Calculated properties

Formula, Symmetry, Case, Method, Remark, Result, measured
TaNbRu2, P4/mmm, "(110) face, 6.4 Å film", DFT (PBEsol), -, density of states within about 0.2 eV of the Fermi level 0.830 states/eV per atom, -
NiSi, Pmmn, -, rSCAN, -, density of states within about 0.2 eV of the Fermi level 0.268 states/eV per atom; mean Fermi velocity 5.932 10⁵ m/s, -
LiFeO2, R-3m, -, DFT (PBEsol), -, density of states within about 0.2 eV of the Fermi level 0.771 states/eV per atom; mean Fermi velocity 0.518 10⁵ m/s; spin polarisation near the Fermi level -100 %; largest spin moment on one atom 0.871 μB, "LiFeO2 (tetragonal, I41/amd): ordered moment 4.5 μB (for Fe, 77 K)"
BaFe2PAs, I4mm, -, revPBE, -, density of states within about 0.2 eV of the Fermi level 0.562 states/eV per atom, -
NiTeSe, P3m1, "(11-20) face, 5.6 Å film", DFT (PBEsol), -, density of states within about 0.2 eV of the Fermi level 0.738 states/eV per atom, -
TiTaRu4Al2, R-3m, "(11-20) surface, 4.3 Å film", DFT (r2SCAN), doubtful, density of states within about 0.2 eV of the Fermi level 0.917 states/eV per atom, -
rutile VO2, -, -, WC, -, density of states within about 0.2 eV of the Fermi level 0.495 states/eV per atom; spin polarisation near the Fermi level 85.72 %; largest spin moment on one atom 0.993 μB, -
LaIrGe3, I4mm, "(100) face, 8.9 Å film", revPBE, -, density of states within about 0.2 eV of the Fermi level 0.442 states/eV per atom, -